When a single H adatom on Co(0001) is calculated with RPBE, the shortest distance to an Co atom at the transition state of the lowest-barrier hop is 1.68 Å, the Δz from the clean surface's topmost atom, at the saddle point of the hop with the lowest activation energy is 1.12 Å, the q_Bader at the saddle point of the easiest hop is -0.31 e and the magnitude of the Hirshfeld atomic spin population N↑ − N↓ of the adatom at the easiest hop's saddle point is 0.00 μB.

When NH2NH(a) → NH2(a) + NH(a) on the tungsten (110) surface is calculated with rev-vdW-DF2, the N–N distance at the transition state (breaking bond) is 1.87 Å, the imaginary frequency of the transition state (magnitude, rigid slab) is 526 cm-1, the transition-state net Bader charge of the adsorbate is -0.79 e and the ΔE_ZPE‡ for the forward reaction is -0.12 eV.